Calculated properties

GGA-PBEsol predicts that the C16 Zr2Ni (101) surface (space group I4/mcm) (t_film = 10.0 Å) has a density of states within about 0.2 eV of the Fermi level of 1.148 states/eV per atom.